crystal	space group	method	remark	hole mass (harmonic mean over directions) [m_e]
ScAl3O6	R3	PBE	doubtful	1.080